Calculations on the Sc–B complex (Sc_{Al}–B_{Al}) in wurtzite AlN (charge +1, spin 1/2, about Cs symmetry, nucleus: N with 3 Al at 1.89 to 1.93 Å, with the most spin) with r2SCAN on HSE06 geometries yield a quadrupole coupling eQVzz/h of ¹⁴N of 5.48 MHz and a net spin on the atom (in its Voronoi cell) of 0.785 electrons.